formula; space group; system; functional; result
hexagonal KSe; P-62m, No. 189; neutral native K interstitial, 36-atom host supercell; DD-r2SCANH; largest single-site spin moment (m_max) 0.101 Bohr magnetons
SrCaNF; R3m; (11-20) surface, 9.0 Å film; GGA-PBEsol; calculated bandgap energy 0.71 eV